rocksalt scandium bismuthide [Fm-3m] by derived from the Boltzmann equation for a metal (on r2SCAN's electron-phonon coupling, with PBEsol's spin-orbit correction) -> density × phonon-limited electrical resistivity at 300 K 191.0 μΩ cm g/cm³
La4GeTe3 [Cmmm] by derived from the Boltzmann equation for a metal (on r2SCAN's electron-phonon coupling, with PBEsol's spin-orbit correction) -> density × phonon-limited electrical resistivity at 300 K 234.1 μΩ cm g/cm³